First-principles data

InLaGeS4 (#4) was studied in r²SCAN+rVV10 shifted to the HSE06 gap, where its refractive index in the long-wavelength limit equals 2.56, its high-frequency dielectric constant ε_∞ equals 6.55, its real part of the complex refractive index at 589 nm equals 2.78, its long-wavelength refractive-index anisotropy equals 0.171, its birefringence value (Δn) at λ = 589 nm equals 0.275 and its direct absorption onset at α = 1 μm⁻¹ equals 2.65 eV.